{"compound": "Pt₅Au₃", "space_group": "R3̄m, rhombohedral", "method": "BEEF-vdW", "volume [Å³ per atom]": 16.8}